{"formula": "Ga2PtNi2La5Si3BrF", "sg": "R3m, no. 160", "xc": "r²SCAN+rVV10", "mean surface energy of the equilibrium shape [J/m²]": 0.65, "share of the equilibrium shape on its main form of face [%]": 64, "flatness of the equilibrium shape": 3.71, "elongation of the equilibrium shape": 1, "sphericity of the equilibrium shape": 0.70, "formation energy of a 5 nm particle [eV per atom]": -1.143}
{"formula": "NaCo2As2", "sg": "I4/mmm", "xc": "r²SCAN", "mean surface energy of the equilibrium shape [J/m²]": 0.66, "share of the equilibrium shape on its main form of face [%]": 44, "flatness of the equilibrium shape": 3.19, "elongation of the equilibrium shape": 1, "sphericity of the equilibrium shape": 0.76, "formation energy of a 5 nm particle [eV per atom]": -0.192}
{"formula": "Ag10Te", "sg": "P-3, no. 147", "xc": "r²SCAN+rVV10", "mean surface energy of the equilibrium shape [J/m²]": 0.60, "share of the equilibrium shape on its main form of face [%]": 58, "flatness of the equilibrium shape": 2.75, "elongation of the equilibrium shape": 1, "sphericity of the equilibrium shape": 0.76, "formation energy of a 5 nm particle [eV per atom]": 0.118}
{"formula": "alpha-NaVO3", "sg": "C2/c", "xc": "r²SCAN", "mean surface energy of the equilibrium shape [J/m²]": 0.42, "share of the equilibrium shape on its main form of face [%]": 59, "flatness of the equilibrium shape": 1.06, "elongation of the equilibrium shape": 1.78, "sphericity of the equilibrium shape": 0.85, "formation energy of a 5 nm particle [eV per atom]": -2.450}
{"formula": "Nb12TaRbO33", "sg": "Pmmm, no. 47", "xc": "r²SCAN", "mean surface energy of the equilibrium shape [J/m²]": 0.35, "share of the equilibrium shape on its main form of face [%]": 70, "flatness of the equilibrium shape": 4.75, "elongation of the equilibrium shape": 1.6, "sphericity of the equilibrium shape": 0.56, "formation energy of a 5 nm particle [eV per atom]": -2.802}
{"formula": "Ac3MgIr", "sg": "R3m", "xc": "r²SCAN+rVV10", "mean surface energy of the equilibrium shape [J/m²]": 0.81, "share of the equilibrium shape on its main form of face [%]": 48, "flatness of the equilibrium shape": 1, "elongation of the equilibrium shape": 1.03, "sphericity of the equilibrium shape": 0.94, "formation energy of a 5 nm particle [eV per atom]": -0.157}
{"formula": "Sr3RbN8", "sg": "P4/nmm, no. 129", "xc": "r²SCAN+rVV10", "mean surface energy of the equilibrium shape [J/m²]": 0.37, "share of the equilibrium shape on its main form of face [%]": 43, "flatness of the equilibrium shape": 1.57, "elongation of the equilibrium shape": 1, "formation energy of a 5 nm particle [eV per atom]": -0.515}
{"formula": "Y6LiCs5Se12", "sg": "P321, no. 150", "xc": "r²SCAN+rVV10", "mean surface energy of the equilibrium shape [J/m²]": 0.37, "share of the equilibrium shape on its main form of face [%]": 54, "flatness of the equilibrium shape": 2.12, "elongation of the equilibrium shape": 1, "formation energy of a 5 nm particle [eV per atom]": -1.899}
{"formula": "Hg2W6V3Ti", "sg": "P4/nmm, no. 129", "xc": "r²SCAN", "mean surface energy of the equilibrium shape [J/m²]": 0.77, "share of the equilibrium shape on its main form of face [%]": 80, "flatness of the equilibrium shape": 7.3, "elongation of the equilibrium shape": 1, "sphericity of the equilibrium shape": 0.51, "formation energy of a 5 nm particle [eV per atom]": 0.134}
{"formula": "GaInZn5O8", "sg": "P2/m, no. 10", "xc": "r²SCAN", "mean surface energy of the equilibrium shape [J/m²]": 0.69, "share of the equilibrium shape on its main form of face [%]": 58, "flatness of the equilibrium shape": 2.5, "elongation of the equilibrium shape": 1, "sphericity of the equilibrium shape": 0.75, "formation energy of a 5 nm particle [eV per atom]": -1.671}
{"formula": "lutetium oxide hydroxide", "sg": "Pnma, no. 62", "xc": "r²SCAN", "remark": "with most of the surface rearranged", "mean surface energy of the equilibrium shape [J/m²]": 1.04, "share of the equilibrium shape on its main form of face [%]": 32, "flatness of the equilibrium shape": 1.38, "elongation of the equilibrium shape": 1.05, "sphericity of the equilibrium shape": 0.91, "formation energy of a 5 nm particle [eV per atom]": -2.724}
{"formula": "tribarium silicate", "sg": "I4/mcm, no. 140", "xc": "r²SCAN", "mean surface energy of the equilibrium shape [J/m²]": 0.79, "share of the equilibrium shape on its main form of face [%]": 56, "flatness of the equilibrium shape": 1, "elongation of the equilibrium shape": 1.05, "sphericity of the equilibrium shape": 0.92, "formation energy of a 5 nm particle [eV per atom]": -3.050}
{"formula": "Ti3CN", "sg": "P3112, no. 151", "xc": "r²SCAN", "mean surface energy of the equilibrium shape [J/m²]": 2.02, "share of the equilibrium shape on its main form of face [%]": 96, "sphericity of the equilibrium shape": 0.82, "formation energy of a 5 nm particle [eV per atom]": -1.110}
{"formula": "fluorite-type CoSi2", "sg": "Fm-3m", "xc": "r²SCAN", "mean surface energy of the equilibrium shape [J/m²]": 1.77, "share of the equilibrium shape on its main form of face [%]": 62, "flatness of the equilibrium shape": 1, "elongation of the equilibrium shape": 1, "sphericity of the equilibrium shape": 0.91, "formation energy of a 5 nm particle [eV per atom]": -0.219}
{"formula": "Bi3Gd3Ca2TeO13", "sg": "C2/m, no. 12", "xc": "r²SCAN", "mean surface energy of the equilibrium shape [J/m²]": 0.47, "share of the equilibrium shape on its main form of face [%]": 41, "flatness of the equilibrium shape": 1.25, "elongation of the equilibrium shape": 1.68, "sphericity of the equilibrium shape": 0.81, "formation energy of a 5 nm particle [eV per atom]": -2.392}
{"formula": "CuZr2Si2PSe", "sg": "P4/nmm, no. 129", "xc": "r²SCAN+rVV10", "mean surface energy of the equilibrium shape [J/m²]": 0.77, "share of the equilibrium shape on its main form of face [%]": 69, "flatness of the equilibrium shape": 4.82, "elongation of the equilibrium shape": 1, "sphericity of the equilibrium shape": 0.64, "formation energy of a 5 nm particle [eV per atom]": -0.838}
{"formula": "Ca3Rb2Si4Te4O24", "sg": "R-3, no. 148", "xc": "r²SCAN+rVV10", "mean surface energy of the equilibrium shape [J/m²]": 0.51, "share of the equilibrium shape on its main form of face [%]": 72, "flatness of the equilibrium shape": 5.12, "elongation of the equilibrium shape": 1, "formation energy of a 5 nm particle [eV per atom]": -2.171}
{"formula": "Sc37Si30S7", "sg": "Cmm2, no. 35", "xc": "r²SCAN", "mean surface energy of the equilibrium shape [J/m²]": 0.70, "share of the equilibrium shape on its main form of face [%]": 58, "flatness of the equilibrium shape": 2.87, "elongation of the equilibrium shape": 1.09, "sphericity of the equilibrium shape": 0.73, "formation energy of a 5 nm particle [eV per atom]": -0.929}
{"formula": "PrSe2H", "sg": "P63/m, no. 176", "xc": "r²SCAN", "mean surface energy of the equilibrium shape [J/m²]": 0.23, "share of the equilibrium shape on its main form of face [%]": 82, "flatness of the equilibrium shape": 1, "elongation of the equilibrium shape": 3.54, "sphericity of the equilibrium shape": 0.77, "formation energy of a 5 nm particle [eV per atom]": -1.318}
{"formula": "WTi3N5", "sg": "Cmmm, no. 65", "xc": "r²SCAN", "mean surface energy of the equilibrium shape [J/m²]": 1.18, "share of the equilibrium shape on its main form of face [%]": 34, "flatness of the equilibrium shape": 1.11, "elongation of the equilibrium shape": 1.03, "sphericity of the equilibrium shape": 0.84, "formation energy of a 5 nm particle [eV per atom]": -1.258}
{"formula": "InTa8Te", "sg": "P4/nmm, no. 129", "xc": "r²SCAN+rVV10", "mean surface energy of the equilibrium shape [J/m²]": 0.65, "share of the equilibrium shape on its main form of face [%]": 79, "flatness of the equilibrium shape": 6.65, "elongation of the equilibrium shape": 1, "sphericity of the equilibrium shape": 0.53, "formation energy of a 5 nm particle [eV per atom]": 0.137}
{"formula": "Li4Ge", "sg": "I4/m, no. 87", "xc": "r²SCAN+rVV10", "mean surface energy of the equilibrium shape [J/m²]": 0.63, "share of the equilibrium shape on its main form of face [%]": 58, "flatness of the equilibrium shape": 1.12, "elongation of the equilibrium shape": 1, "sphericity of the equilibrium shape": 0.92, "formation energy of a 5 nm particle [eV per atom]": -0.243}
{"formula": "strontium tellurate", "sg": "Pbcn, no. 60", "xc": "r²SCAN", "mean surface energy of the equilibrium shape [J/m²]": 0.70, "share of the equilibrium shape on its main form of face [%]": 38, "flatness of the equilibrium shape": 1.15, "elongation of the equilibrium shape": 1.02, "sphericity of the equilibrium shape": 0.92, "formation energy of a 5 nm particle [eV per atom]": -1.875}
{"formula": "WLi2SiN4", "sg": "I-42m, no. 121", "case": "face: (0 0 1)", "xc": "r²SCAN+rVV10", "mean surface energy of the equilibrium shape [J/m²]": 1.47, "share of the equilibrium shape on its main form of face [%]": 44, "flatness of the equilibrium shape": 1.19, "elongation of the equilibrium shape": 1, "sphericity of the equilibrium shape": 0.87, "formation energy of a 5 nm particle [eV per atom]": -0.752}